compound  symmetry  system  method  remark  result
trigonal Hf6BGe2  P31m  neutral missing Hf atom (14-fold site), 27 atoms/cell  HSE12s  -  density of states within about 0.4 eV of the Fermi level 0.545 states/eV per atom
trigonal MgY2S3  P-3m1  (10-10) face, 9.8 Å thick film  DFT-PBEsol  -  mean distance to the nearest neighbour 2.570 Å; distance between the film's outermost nuclei 8.620 Å; shortest distance between two atoms 2.399 Å
trigonal ordered Cs0.5Na0.5CdSb  P-3m1  (11-20) face, 4.8 Å thick film  DFT (LDA)  -  ionization potential 3.8 eV
rhombohedral Al6As5Sb  R3  neutral missing Al atom (site 4 of 4), 48-atom supercell, referenced to the pure elements  hybrid DFT (HSE06)  doubtful: it includes the strain energy of another functional's geometry  formation energy 5.2 eV
cubic MgHfPtPd  F-43m  (110) face, 4.6 Å thick film  HISS  -  density of states within about 0.2 eV of the Fermi level 0.483 states/eV per atom
tetragonal Sc5Pt4Ga  P4/mmm  Ga-site Hg, site fraction 1/4  DFT (r2SCAN)  -  lattice constant a 3.305 Å; lattice constant c 16.57 Å; mean distance from the doped site to its 14 nearest neighbours 3.126 Å; change in volume per atom 0.871 %
orthorhombic SrH2O2  Pnma  Sr-site Sc, site fraction 1/8  DFT (r2SCAN)  -  net spin moment of the cell 1 μB; largest spin moment on one atom 0.036 μB
trigonal FeCo3Ni8  P-31m  -  DFT-PBEsol  -  density of states within about 0.4 eV of the Fermi level 1.127 states/eV per atom; spin polarisation near the Fermi level -61.51 %; shear modulus (Hill average) 108.9 GPa; Young's modulus (Hill average) 282.6 GPa; elastic constant C11 392.4 GPa; elastic constant C12 176.1 GPa
triclinic ordered ZnIn0.5Al1.5O4  P1  Al-site Ga (site 3 of 3), site fraction 1/6  DFT-PBEsol  -  lattice constant a 3.163 Å; lattice constant b 5.524 Å; lattice constant c 8.695 Å; mean distance from the doped site to its 5 nearest neighbours 1.913 Å; change in volume per atom 1.179 %
rhombohedral BaRh2Sb  R-3m  (10-10) face, 6.5 Å thick film  r2SCAN+rVV10  doubtful  density of states within about 0.2 eV of the Fermi level 0.864 states/eV per atom
tetragonal TiPd2  I4/mmm  -  HISS  -  calculated band gap 0.0 eV
monoclinic PtSbAs  P21/c  (001) face, 9.4 Å thick film  DFT-PBEsol  -  surface energy 0.9 J/m²